Relaxed structures from a DFT study of Ta at the Σ5 (310)[001] symmetric tilt grain boundary in fcc Ir

They can include metastable forms and reference structures, such as a clean host or a free molecule. Learned potentials proposed many of the starting structures, and made any amorphous part.

A bicrystal and its third vector (Ir175Ta), relaxed in r2SCAN:
176
Lattice="7.69 6.0794 -0.0001 -7.69 6.0794 0 -0.0002 -0.0004 27.5684" pbc="T T T"
Ir -0.963 2.522 0.593
Ir 2.883 2.522 0.591
Ir -0.963 8.603 0.592
Ir 2.882 8.601 0.591
Ir -6.727 6.665 1.086
Ir -2.883 6.668 1.089
Ir 0.958 6.668 1.089
Ir 4.802 6.665 1.086
Ir -4.807 4.862 1.808
Ir -0.963 4.862 1.811
Ir 2.881 4.862 1.808
Ir -0.963 10.943 1.81
Ir -2.885 3.012 2.315
Ir 0.959 3.012 2.315
Ir -2.885 9.093 2.316
Ir 0.96 9.093 2.316
Ir -0.963 1.216 2.92
Ir -4.806 7.297 2.914
Ir -0.963 7.295 2.916
Ir 2.881 7.297 2.915
Ir -6.73 5.444 3.537
Ir -2.886 5.443 3.54
Ir 0.961 5.443 3.539
Ir 4.805 5.444 3.537
Ir -0.963 3.634 4.184
Ir 2.884 3.634 4.182
Ir -0.963 9.71 4.188
Ir 2.881 9.714 4.182
Ir 0.967 1.822 4.759
Ir -2.886 7.9 4.759
Ir 0.961 7.9 4.759
Ir 4.798 7.901 4.759
Ir 6.727 6.08 5.338
Ir -4.81 6.063 5.362
Ir -0.963 6.071 5.362
Ir 2.884 6.063 5.362
Ir -2.885 4.254 5.973
Ir 0.96 4.254 5.973
Ir 4.807 4.255 5.981
Ir 0.958 10.334 5.981
Ir -0.963 2.405 6.605
Ir 2.87 2.409 6.587
Ir -0.963 8.494 6.609
Ir 2.895 8.489 6.587
Ir -6.731 6.691 7.177
Ir -2.883 6.697 7.178
Ir 0.958 6.697 7.178
Ir 4.805 6.691 7.177
Ir -0.963 4.83 7.796
Ir -4.81 4.859 7.808
Ir 2.885 4.859 7.808
Ir -0.963 10.923 7.803
Ir -2.888 3.035 8.422
Ir 0.963 3.035 8.422
Ir -2.886 9.117 8.424
Ir 0.961 9.117 8.424
Ir -0.963 1.202 9.026
Ir -4.787 7.304 9.022
Ir -0.963 7.293 9.031
Ir 2.861 7.304 9.023
Ir -6.744 5.469 9.595
Ir -2.888 5.477 9.595
Ir 0.963 5.477 9.595
Ir 4.819 5.469 9.595
Ir -0.963 3.662 10.245
Ir 2.885 3.665 10.237
Ir 2.879 9.745 10.237
Ta -0.963 9.735 10.338
Ir 0.958 1.81 10.869
Ir -2.882 7.895 10.873
Ir 0.957 7.895 10.873
Ir 4.806 7.89 10.869
Ir -4.829 6.086 11.473
Ir -0.963 6.099 11.475
Ir 2.903 6.086 11.473
Ir 6.727 6.124 11.453
Ir -2.89 4.249 11.966
Ir 0.964 4.249 11.966
Ir 4.756 4.257 11.996
Ir 1.008 10.337 11.996
Ir 2.876 2.43 12.693
Ir -0.963 2.507 12.73
Ir -0.963 8.486 12.735
Ir 2.888 8.509 12.693
Ir -6.737 6.6 13.199
Ir -2.901 6.574 13.196
Ir 0.975 6.574 13.196
Ir 4.811 6.6 13.199
Ir -2.886 3.558 14.38
Ir 0.961 3.558 14.38
Ir -2.885 9.627 14.391
Ir 0.959 9.626 14.391
Ir -4.812 5.482 14.881
Ir -0.963 5.488 14.878
Ir 2.886 5.482 14.881
Ir 6.727 5.486 14.885
Ir 0.955 1.213 15.6
Ir -2.888 7.288 15.597
Ir 0.962 7.288 15.597
Ir 4.809 7.293 15.6
Ir -0.963 3.061 16.104
Ir 2.88 3.061 16.105
Ir -0.963 9.139 16.107
Ir 2.884 9.14 16.105
Ir -2.887 4.855 16.705
Ir 0.961 4.855 16.705
Ir 4.806 4.856 16.706
Ir 0.958 10.935 16.706
Ir -4.809 6.71 17.329
Ir -0.963 6.708 17.327
Ir 2.883 6.71 17.329
Ir 6.727 6.71 17.331
Ir -2.885 2.44 17.978
Ir 0.959 2.44 17.978
Ir -2.886 8.519 17.977
Ir 0.96 8.519 17.977
Ir -4.808 4.252 18.545
Ir -0.963 4.253 18.544
Ir 2.882 4.252 18.545
Ir -0.963 10.332 18.547
Ir -2.885 6.085 19.149
Ir 0.959 6.084 19.149
Ir -6.73 6.085 19.15
Ir 4.804 6.085 19.151
Ir -0.963 1.817 19.767
Ir -4.809 7.897 19.766
Ir -0.963 7.897 19.764
Ir 2.883 7.897 19.766
Ir -2.885 3.661 20.396
Ir 0.959 3.661 20.396
Ir -2.886 9.741 20.395
Ir 0.96 9.741 20.395
Ir -4.808 5.454 20.964
Ir -0.963 5.455 20.963
Ir 2.882 5.454 20.964
Ir 6.727 5.455 20.965
Ir 0.959 1.219 21.593
Ir -2.885 7.299 21.593
Ir 0.96 7.299 21.593
Ir 4.805 7.299 21.593
Ir -0.963 3.032 22.21
Ir 2.882 3.032 22.209
Ir -0.963 9.111 22.209
Ir 2.882 9.111 22.209
Ir -2.885 4.863 22.814
Ir 0.959 4.863 22.814
Ir 4.804 4.863 22.814
Ir 0.96 10.942 22.814
Ir -4.808 6.676 23.381
Ir -0.963 6.676 23.382
Ir 2.882 6.676 23.381
Ir 6.727 6.676 23.382
Ir -2.885 2.407 24.03
Ir 0.96 2.407 24.03
Ir -2.886 8.486 24.029
Ir 0.96 8.486 24.029
Ir -4.808 4.261 24.653
Ir -0.963 4.26 24.654
Ir 2.882 4.261 24.653
Ir -0.963 10.339 24.654
Ir -6.731 6.056 25.253
Ir -2.885 6.055 25.254
Ir 0.959 6.055 25.254
Ir 4.805 6.056 25.253
Ir -0.963 1.825 25.758
Ir -4.807 7.905 25.757
Ir -0.963 7.904 25.758
Ir 2.882 7.905 25.757
Ir -2.886 3.632 26.483
Ir 0.96 3.632 26.482
Ir -2.886 9.709 26.479
Ir 0.96 9.709 26.479
Ir -4.808 5.565 26.976
Ir -0.963 5.564 26.978
Ir 2.882 5.565 26.976
Ir 6.727 5.564 26.977

A bicrystal and its third vector (Ir43Ta), relaxed in r2SCAN:
44
Lattice="3.845 0 0 0 6.0794 -0.0012 0 -0.0056 27.6133" pbc="T T T"
Ir 2.883 2.526 0.587
Ir 0.961 0.592 1.077
Ir 2.883 4.867 1.802
Ir 0.961 3.019 2.313
Ir 2.883 1.219 2.911
Ir 0.961 5.448 3.53
Ir 2.883 3.639 4.174
Ir 0.961 1.831 4.77
Ir 2.883 6.077 5.343
Ir 0.961 4.256 5.975
Ir 2.883 2.405 6.581
Ir 0.961 0.606 7.187
Ir 2.883 4.834 7.798
Ir 0.961 3.029 8.417
Ir 2.883 1.242 9.037
Ir 0.961 5.477 9.602
Ta 2.883 3.659 10.331
Ir 0.961 1.821 10.892
Ir 2.883 0.021 11.493
Ir 0.961 4.283 12.03
Ir 2.883 2.455 12.768
Ir 0.961 0.527 13.232
Ir 0.961 3.542 14.434
Ir 2.883 5.471 14.921
Ir 0.961 1.199 15.637
Ir 2.883 3.049 16.145
Ir 0.961 4.843 16.741
Ir 2.883 0.618 17.368
Ir 0.961 2.427 18.017
Ir 2.883 4.241 18.587
Ir 0.961 6.073 19.188
Ir 2.883 1.806 19.805
Ir 0.961 3.65 20.434
Ir 2.883 5.444 21.006
Ir 0.961 1.209 21.633
Ir 2.883 3.023 22.251
Ir 0.961 4.854 22.852
Ir 2.883 0.588 23.423
Ir 0.961 2.399 24.069
Ir 2.883 4.252 24.695
Ir 0.961 6.047 25.293
Ir 2.883 1.816 25.797
Ir 0.961 3.621 26.521
Ir 2.883 5.556 27.015
